DFT results

compound, symmetry, case, theory, average outward relaxation of the first-neighbor shell around the defect [Å], maximum change in position of a host atom [Å]
Nb₂Pd₉Bi, "P4/mmm, No. 123", "neutral vacant Pd site (site 1 of 4), supercell of 24 atoms", r2SCAN meta-GGA, -0.006, 0.022
La3PbC, Pm-3m, "neutral Pb vacancy, 40-atom cell", r2SCAN meta-GGA, 0.117, 0.117
MgRh₂Al, "Fm-3m, No. 225", "neutral vacant Mg site, supercell of 32 atoms", r2SCAN meta-GGA, -0.068, 0.068
AuAg₅In₂, "Pbam, No. 55", "neutral In-on-Ag antisite defect (site 2 of 3), supercell of 32 atoms", r2SCAN meta-GGA, 0.041, 0.123
Rb₄CaBr₆, "R-3c, No. 167", "neutral vacant Ca site, supercell of 44 atoms", r2SCAN meta-GGA, 0.137, 0.166
Hf3Zr3CN5, Pmm2, "neutral N vacancy (site 4 of 5), 24-atom cell", r2SCAN meta-GGA, 0.052, 0.057
CrTiCN, "P-1, No. 2", "neutral vacant Cr site (next to 4 C and 2 N), supercell of 32 atoms", GGA-PBEsol, 0.027, 0.101
MgZn₅S₃Te₃, "P3m1, No. 156", "neutral vacant S site (site 1 of 3), supercell of 36 atoms", r2SCAN meta-GGA, 0.096, 0.795
NbMoSSe₃, "Pmm2, No. 25", "neutral Mo-on-Nb antisite defect (next to 6 Se), supercell of 24 atoms", r2SCAN+D3(BJ), -0.038, 0.049
CdHg₅Te₆, "P3m1, No. 156", "neutral vacant Hg site (site 1 of 5), supercell of 36 atoms", r2SCAN meta-GGA, -0.231, 0.309
Ta₂V₃W, "R-3m, No. 166", "neutral vacant Ta site, supercell of 24 atoms", r2SCAN meta-GGA, 0.018, 0.112
Au₄CuGa₂, "Pbam, No. 55", "neutral Ga-on-Cu antisite defect, supercell of 28 atoms", r2SCAN meta-GGA, 0.051, 0.339
ScZnVO₄, "Imma, No. 74", "neutral Sc-on-Zn antisite defect, supercell of 28 atoms", r2SCAN meta-GGA, 0.004, 0.071
VPtGa, "Cmcm, No. 63", "neutral vacant Pt site, supercell of 24 atoms", r2SCAN meta-GGA, -0.040, 0.208
TiTaCu₂Ge₄, "P4mm, No. 99", "neutral vacant Ta site, supercell of 32 atoms", r2SCAN meta-GGA, -0.042, 0.076
Sr2CaPt6PdB2, P-1, "neutral Sr vacancy, 36-atom cell", r2SCAN meta-GGA, -0.058, 0.499
VNi₂Te₃, "P2₁/m, No. 11", "neutral vacant Ni site (8-fold site), supercell of 24 atoms", rVV10, -0.030, 0.126
Nb₅MoC₃N₃, "P3m1, No. 156", "neutral vacant Nb site (site 1 of 5), supercell of 48 atoms", r2SCAN meta-GGA, 0.060, 0.107
AgInHfS₄, "Imma, No. 74", "neutral vacant Hf site, supercell of 56 atoms", r2SCAN meta-GGA, 0.093, 0.198
Hf₃Nb₃TiC₇, "Cm, No. 8", "neutral vacant Hf site (site 1 of 3), supercell of 42 atoms", r2SCAN meta-GGA, 0.103, 0.108
AgNi₅Te₈, "I-4m2, No. 119", "neutral Ag-on-Te antisite defect (next to 4 Ni), supercell of 28 atoms", r2SCAN meta-GGA, 0.151, 0.370
NbCrCo, "Amm2, No. 38", "neutral Nb-on-Co antisite defect (next to 4 Co, 2 Cr and 6 Nb), supercell of 36 atoms", r2SCAN meta-GGA, 0.077, 0.119
In₂GaAl₂N₅, "I-4m2, No. 119", "neutral Al-on-In antisite defect, supercell of 50 atoms", r2SCAN meta-GGA, -0.219, 0.231
ScIrRh6, Fm-3m, "neutral Ir-on-Rh antisite, 32-atom cell", r2SCAN meta-GGA, -0.001, 0.018